Computed values

Compound  Space group  System  Method  Result  measured
Mn₂GeO₄  Fd-3m, #227  -  r2SCAN+U  mass density 5.22 g/cm³; formation energy with respect to competing phases 6 meV/atom  Mn2GeO4 (δ, Sr2PbO4 type, Pbam): density 5.68 g/cm³ (X-ray density)
MnOs₃(10-13)  P6₃/mmc, #194  -  r²SCAN  surface energy 3.08 J/m^2  -
Li₃Sr₃Ni₄N₄(100)  Immm, #71  spin-paired calculation  DFT-LDA  surface energy 1.03 J/m^2  -
Na₃Co₃MnO₈  R-3m, #166  temperature: 300, mass of: Na, mass: 87.0  Boltzmann equation in r2SCAN+U, with Na's mass set to 87  r2SCAN+U BTE mode-averaged phonon linewidth normalized by frequency at 300 K with mass substitution on one element 1.10 %; fraction of κL due to wave-like tunneling at 300 K from the r2SCAN+U Boltzmann transport equation with one element's atomic mass altered 8.00 %; relative contribution of four-phonon processes to the scattering of heat-carrying modes at 300 K, from the r²SCAN+U Boltzmann transport equation with the atomic mass of one element modified 9.0 %; Λ50 at 300 K (phonon BTE, r2SCAN+U, mass of one element changed) 15.1 nm  -